Calculated properties

According to HSE06, a C vacancy near the interface of SiO2 on the polar faces of 4H-SiC (model 3) (3.2 Å into the 4H-SiC from interface 2, the C face, (000-1), of 4H-SiC against SiO2, at a site bonded to 4 Si) (remark: one site in one model; includes a wider rearrangement of the stack; involves a charge that breaks a bond of the interface's own; this method missed its lab check) has a trap energy E$_T$ − E$_V$ for the +2/0 transition, with E$_V$ of 4H-SiC of 1.22 eV, a thermodynamic charge-transition level ε(+2/0) below the conduction-band minimum of 4H-SiC of 1.92 eV, a (+2/0) charge transition level above the VBM of amorphous SiO$_2$ of 3.90 eV and a separation between the amorphous SiO$_2$ conduction-band edge and the +2/0 trap level, E$_C$ − E$_t$ of 3.57 eV.